Simulation summary

gaseous IrOBr3⁻ (doublet, anion of: tribromooxoiridium) was studied in PBE0-D3(BJ)//ωB97X-D3(BJ), where its electronic energy of the quartet relative to the doublet equals 0.08 eV. Within PBE0-D3(BJ)//ωB97X-D3(BJ), gaseous RhOF2 (name: difluorooxorhodium) is found to have an electronic energy of the quartet relative to the doublet of 0.47 eV. gaseous PtCl4⁺ (doublet, rearranged, cation of: platinum tetrachloride) was studied in B2GP-PLYP-D3(BJ)//ωB97X-D3(BJ) (remark: a ground state's spin is unsure), where its electronic energy of the quartet relative to the doublet equals 0.11 eV. gaseous MoOCl(OH)⁻ (doublet, anion of: chloro(hydroxo)oxomolybdenum) was studied in r²SCAN-D4//ωB97X-D3(BJ), where its electronic energy of the quartet relative to the doublet equals 0.23 eV. gaseous OsOF4⁻ (doublet, anion of: tetrafluorooxoosmium) was studied in ωB97M-V//ωB97X-D3(BJ), where its electronic energy of the quartet relative to the doublet equals 0.23 eV. gaseous RuMeF3⁺ (doublet, rearranged, cation of: trifluoro(methyl)ruthenium) was studied in PBE0-D3(BJ)//ωB97X-D3(BJ) (remark: a ground state's spin is unsure; lacks the spin-orbit correction), where its electronic energy of the quartet relative to the doublet equals -0.02 eV. gaseous Ti(OEt)2⁻ (doublet, anion of: diethoxotitanium) was studied in PBE0-D3(BJ)//ωB97X-D3(BJ), where its electronic energy of the quartet relative to the doublet equals 0.38 eV. Within PBE0-D3(BJ)//ωB97X-D3(BJ), gaseous Ti(NEt2)2⁻ (doublet, anion of: bis(diethylamido)titanium) is found to have an electronic energy of the quartet relative to the doublet of 0.12 eV. gaseous W(CO)3⁺ (doublet, cation of: tricarbonyltungsten) was studied in B2GP-PLYP-D3(BJ)//ωB97X-D3(BJ), where its electronic energy of the quartet relative to the doublet equals 0.42 eV. Within B2GP-PLYP-D3(BJ)//ωB97X-D3(BJ), gaseous FeCpMe(CO)⁻ (doublet, anion of: carbonyl(cyclopentadienyl)(methyl)iron) (remark: spin-contaminated) is found to have an electronic energy of the quartet relative to the doublet of 0.01 eV. gaseous W(PF3)⁻ (doublet, anion of: (trifluorophosphine)tungsten) was studied in B2GP-PLYP-D3(BJ)//ωB97X-D3(BJ) (remark: a ground state's spin is unsure; spin-contaminated), where its electronic energy of the quartet relative to the doublet equals 0.30 eV. Within ωB97M-V//ωB97X-D3(BJ), gaseous Ta(NMe2)3⁻ (doublet, anion of: tris(dimethylamido)tantalum) (remark: the ion is at best metastable) is found to have an electronic energy of the quartet relative to the doublet of 0.43 eV.